First-principles data

GGA-PBEsol predicts that RbNbO3 (Pm-3m) has an E_f of -2.52 eV/atom.
scattering in proportion to the density of states in r²SCAN with spin-orbit coupling gives OsAs2Se (P21/c) (temperature: 300, doping: 20) a thermopower at 300 K for electron doping of 10²⁰ cm⁻³ in the DOS scattering model of -21 uV/K and a thermopower at p = 10²⁰ cm⁻³ and T = 300 K with a scattering rate proportional to the density of states of -10 uV/K.
r²SCAN gives the (110) surface of ZrCu5 (F-43m) a ΔE_ads of undissociated CH4 at the r²SCAN level of -0.13 eV.
r²SCAN predicts that the C15 Co2Nb (111) surface (Fd-3m, cubic) has a surface energy of 2.83 J/m^2.
r²SCAN predicts that W2B (ditungsten boride) (I4/m, tetragonal) has a density of 17.08 g/cm³, a signed distance to the hull of all other phases (positive above) of -14 meV atom⁻¹, an energy of cohesion of 7.64 eV/atom and a total DOS at the Fermi energy of 0.52 per eV per atom. When W2B (tetragonal, I4/mcm) is measured, the density is 17.09 g/cm³ (theoretical (X-ray) density).
a search for hops corrected in HSE06 (with a learned potential, which alone relaxed some or all structures) gives SnMn2O6 (P-31m, trigonal) (ion: O, by: vacancy, directions: 1) (remark: here with no correction for the supercell's size) a HSE06 migration energy for vacancy-mediated O diffusion along the most favorable pathway of 1.95 eV.
r²SCAN+rVV10 gives Ge34Sb5 (P-1, triclinic) a net magnetic moment μ of 0.00 μB per atom.
HSE gives Al5H6C3(PO4)5 (P2_1, monoclinic) a net magnetic moment μ of 0.00 μB per atom.
r²SCAN gives Os4Ru4WTi4Sc3 (Fm-3m, cubic) an average volume per atom of 15.2 Å³ per atom.
r²SCAN gives Al3Ti7B20 (P6/mmm, hexagonal) an average volume per atom of 8.5 Å³ per atom.
r²SCAN predicts that Cs2Cd3S4 (Ibam) has a density of 4.52 g/cm³, a signed distance to the hull of all other phases (positive above) of -37 meV atom⁻¹ and an energy of cohesion of 2.89 eV/atom.
SCAN predicts that Be3W2Si (P6_3/mmc, hexagonal) has a density of 10.86 g/cm³ and a total DOS at the Fermi energy of 0.27 per eV per atom.
r²SCAN+rVV10 gives Ag3F2 (Im-3m) a G-modulus of 7 GPa and a modulus of elasticity in tension of 19 GPa.
the study of a defect (r²SCAN+rVV10, against HSE06's band edges) predicts that Ge on Al's site in Mg8Al11Sn8As27 (I-4) has an energy of formation of the defect with the Fermi energy at the gap centre, in the growth limit that favours it of -0.65 eV.
HSE gives Ba3SrO8 (C2/m, monoclinic) a calculated Eg (direct) of 3.95 eV.
r²SCAN predicts that Ru2Mo2N (P6_3/mmc, hexagonal) has an E_f of -0.26 eV/atom.